DFT results

Ti4Zn3Ga (space group Pmmm), no spin by DFT (r2SCAN) -> formation enthalpy -0.3 eV per atom
Cs12CaHg11Sb12Se36 (space group Cm) by hybrid DFT (HSE06) -> magnetic moment 0.0 μB per atom
ordered PbZr0.2Ti0.8O3 (space group Cmm2) by HSEsol -> computed electronic band gap 3.1 eV
Li9AgCd2 (space group P-3m1) by r²SCAN+rVV10 -> ⟨γ⟩_Wulff 0.682 J/m², flatness of the Wulff polyhedron 1, elongation of the equilibrium crystal shape 1, sphericity of the equilibrium crystal shape 0.97, formation energy of a 5 nm nanoparticle -0.034 eV per atom
La4Bi2O9 (space group P1) by hybrid DFT (HSE06) -> computed electronic band gap 3.6 eV
Sc2O2S (space group P63/mmc) by DFT (r2SCAN) -> theoretical density 3.78 g/cm^3, decomposition energy (negative if stable) -34 meV atom⁻¹, E_coh per atom 6.68 eV per atom
TaMoO5 (space group C2/c) by r²SCAN+U -> V/N 12 Å3/atom
NiCoTe2 (space group P-3m1) by DFT (r2SCAN) -> formation enthalpy -0.1 eV per atom
MoPt3Si4 (space group Pnma), dilute-limit Al incorporation by DFT (r2SCAN) -> dilute heat of solution of Al -1.31 eV, enthalpy of dissolution per Al atom at saturation 0.10 eV, misfit volume of Al 0.6 Å³
La15YSi24O72 (space group P1) by DFT (r2SCAN) -> magnetic moment 0.0 μB per atom
Ca2Zr3O8 (space group C2/m), N_i defect by DFT (r2SCAN) -> binding energy for single-N insertion -3.82 eV, relaxation volume Ω_rel of an interstitial nitrogen atom 7.2 Å³, change in total magnetic moment of the cell on adding one N atom 1 μ_B
BaCuSF(102) surface (space group P4/nmm) by r²SCAN+rVV10 -> surface energy γ 0.6 J/m²